Calculated properties

Formula; Space group; System; Method; Unit cell dimension a [Å]; c-axis length [Å]; Mass density [g cm⁻³]; Average distance from each atom to its closest neighbor [Å]; Minimum distance from Ni to its nearest neighbors [Å]; Maximum first-shell bond length around nickel [Å]
RhNi4; I4/mmm; ε_biax = +1% in the (001) plane; GGA-PBEsol; 2.559; 17.13; 9.998; 2.466; 2.434; 2.563